First-principles data

Q: What does DFT (r2SCAN) give for Cu2Zn6Al intermetallic (C2/m)?
A: The Cu-site Vzz is -1.13 ×10²¹ V/m², the EFG asymmetry parameter η at the Cu site is 0.39, the magnitude of CQ(Cu) is 6.03 MHz, the highest ν_NQR(Cu) is 3.09 MHz, the Al-site Vzz is 2.06 ×10²¹ V/m² and the EFG asymmetry parameter η at the Al site is 0.40.

Task: estimate the r2SCAN+rVV10 result for lanthanum iron chloride (La4FeCl5) (C2/m).
Answer: Fe-site Vzz 13.3 ×10²¹ V/m² and EFG asymmetry parameter η at the Fe site 0.76

Q: What does DFT (r2SCAN) give for Y2Ni4GeAs3 (P-4m2)?
A: The Y-site Vzz is -1.72 ×10²¹ V/m², the EFG asymmetry parameter η at the Y site is 0.75, the Ge-site Vzz is -11.3 ×10²¹ V/m², the EFG asymmetry parameter η at the Ge site is 0.00, the magnitude of CQ(Ge) is 53.5 MHz and the highest ν_NQR(Ge) is 8.91 MHz.

Task: estimate the r2SCAN+rVV10 result for La3RhBi (Cmcm).
Answer: Rh-site Vzz 6.99 ×10²¹ V/m², EFG asymmetry parameter η at the Rh site 0.96, Bi-site Vzz -6.90 ×10²¹ V/m², EFG asymmetry parameter η at the Bi site 0.26, magnitude of CQ(Bi) 70.4 MHz and highest ν_NQR(Bi) 11.7 MHz

Task: estimate the DFT (r2SCAN) result for KAlGeO4 (P63).
Answer: K-site Vzz -1.60 ×10²¹ V/m², EFG asymmetry parameter η at the K site 0.00, magnitude of CQ(K) 2.33 MHz, highest ν_NQR(K) 1.17 MHz, Al-site Vzz 0.36 ×10²¹ V/m² and EFG asymmetry parameter η at the Al site 0.00

Q: What does DFT (r2SCAN) give for K2NaCo(CN)6 (P2_1/c)?
A: The K-site Vzz is -1.10 ×10²¹ V/m², the EFG asymmetry parameter η at the K site is 0.88, the magnitude of CQ(K) is 1.60 MHz, the highest ν_NQR(K) is 0.896 MHz, the Na-site Vzz is -0.169 ×10²¹ V/m² and the EFG asymmetry parameter η at the Na site is 0.29.

Q: What does r2SCAN+rVV10 give for Ag2MnGeTe4 (I-42m)?
A: The Ge-site Vzz is 0.71 ×10²¹ V/m², the EFG asymmetry parameter η at the Ge site is 0.14, the magnitude of CQ(Ge) is 3.36 MHz, the highest ν_NQR(Ge) is 0.559 MHz, the Te-site Vzz is 48.4 ×10²¹ V/m² and the EFG asymmetry parameter η at the Te site is 0.16.

Q: What does DFT (r2SCAN) give for epsilon-diiron nitride?
A: The Fe-site Vzz is 3.69 ×10²¹ V/m² and the EFG asymmetry parameter η at the Fe site is 0.26.

Task: estimate the DFT (r2SCAN) result for calcium nickel phosphide (CaNi4P2) (P4_2/mnm).
Answer: Ca-site Vzz -1.76 ×10²¹ V/m², EFG asymmetry parameter η at the Ca site 0.15, magnitude of CQ(Ca) 1.74 MHz, highest ν_NQR(Ca) 0.372 MHz, Ni-site Vzz -1.79 ×10²¹ V/m² and EFG asymmetry parameter η at the Ni site 0.69

Q: What does DFT (r2SCAN) give for Rh8InSb2 (Immm)?
A: The In-site Vzz is -0.50 ×10²¹ V/m², the EFG asymmetry parameter η at the In site is 0.36, the magnitude of CQ(In) is 9.28 MHz, the highest ν_NQR(In) is 1.53 MHz, the Sb-site Vzz is -4.70 ×10²¹ V/m² and the EFG asymmetry parameter η at the Sb site is 0.37.

Q: What does DFT (r2SCAN) give for Nb6FeRu (I4/mmm)?
A: The Fe-site Vzz is -4.28 ×10²¹ V/m², the EFG asymmetry parameter η at the Fe site is 0.00, the Ru-site Vzz is -7.85 ×10²¹ V/m², the EFG asymmetry parameter η at the Ru site is 0.00, the magnitude of CQ(Ru) is 87.4 MHz and the highest ν_NQR(Ru) is 26.2 MHz.

Q: What does DFT (r2SCAN) give for SrYZn2 intermetallic (P4/mmm)?
A: The Zn-site Vzz is 3.96 ×10²¹ V/m², the EFG asymmetry parameter η at the Zn site is 0.72, the magnitude of CQ(Zn) is 11.7 MHz and the highest ν_NQR(Zn) is 3.24 MHz.

Task: estimate the DFT (r2SCAN) result for tantalum niobium indium carbide (Ta4Nb2In3C3) (C2/c).
Answer: Nb-site Vzz 4.12 ×10²¹ V/m², EFG asymmetry parameter η at the Nb site 0.11, magnitude of CQ(Nb) 31.9 MHz and highest ν_NQR(Nb) 5.31 MHz

Q: What does r2SCAN+rVV10 give for Cs2KInSb2 (Ibam)?
A: The Sb-site Vzz is -26.1 ×10²¹ V/m², the EFG asymmetry parameter η at the Sb site is 0.16, the magnitude of CQ(Sb) is 342 MHz and the highest ν_NQR(Sb) is 102 MHz.

Q: What does r2SCAN+U give for strontium cobalt zirconium oxide (Sr2CoZrO6) (Fm-3m)?
A: The O-site Vzz is 8.48 ×10²¹ V/m², the EFG asymmetry parameter η at the O site is 0.16, the magnitude of CQ(O) is 5.25 MHz and the highest ν_NQR(O) is 1.57 MHz.

Q: What does DFT (r2SCAN) give for YAg8 intermetallic (I4/mmm)?
A: The Y-site Vzz is -5.83 ×10²¹ V/m² and the EFG asymmetry parameter η at the Y site is 0.00.